formula  space group  case  theory  energy difference ΔE with respect to the unstrained lattice [meV atom⁻¹]  mean in-plane stress σ∥ (positive = tensile) [GPa]
Ag2CaSiS4  #31  +3% equibiaxial strain in (001), other strain components zero  SevenNet-0 (machine-learned potential)  13.62  2.872